Crystal  Symmetry  Functional  Remark  Result
AgMg2InO4  I-42m  HISS  -  calculated minimum direct band gap 2.931 eV
Ca4PBiBrCl  P2/m  SevenNet-0+D3(BJ) (machine-learned potential)  -  bulk modulus 33 GPa
La2Te3  R-3c  GGA-PBEsol  without LO-TO splitting  highest Γ-point phonon frequency 137 1/cm
InAsO3  R3m  GGA-PBEsol  -  elastic tensor component C13 47.92 GPa; elastic tensor component C33 90.75 GPa; elastic tensor component C44 15.06 GPa; ν_VRH 0.373; polycrystalline P-wave velocity 4.729 km s⁻¹; isotropic aggregate VS 2.126 km s⁻¹
VW2N3  P-62c  SCAN+rVV10  doubtful: it includes the strain energy of another functional's geometry  mixing energy relative to WN and VN in the P-6m2 structure -82.87 meV atom⁻¹
ZnAl2GeN4  Pm  r²SCANh  -  calculated minimum direct band gap 2.853 eV
Ag2CuSbS4  I-4  r²SCAN  -  density 4.896 g/cm3; ⟨dNN⟩ 2.366 Å; cell length a 5.762 Å; cell length c 10.81 Å; mean distance between the antimony site and the 4 closest atoms 2.400 Å
Na3LuBr6  R3  PET-MAD-S 1.6+D3(BJ) (machine-learned potential)  -  volume 29.3 A^3/atom
CsCaAs  P4/nmm  HSE  -  calculated minimum direct band gap 2.389 eV
MgGa2SiO6  R3  WC  -  volume 9.4 A^3/atom
La2AgSi  Pmmm  optB88-vdW  -  volume 26.5 A^3/atom
Ca2Ru2GaSi  P4mm  OFR2  -  DOS within ~0.4 eV of EF 0.613 states/eV per atom